We ran B3LYP-D4/C-PCM with 12 explicit outer waters on aqueous [Ru(C4H13N3)(H2O)3]³⁺ (octahedral, doublet, ligand bound by 3 amine N; ligand, in any protonation state: diethylenetriamine) and found that its avg. d(Ru–N_amine) is 2.080 Å, its d_avg(Ru–OH₂) is 2.104 Å, its H-bond count with outer waters (solute as donor) is 9 and its number of H-bonds accepted from outer-shell waters is 2.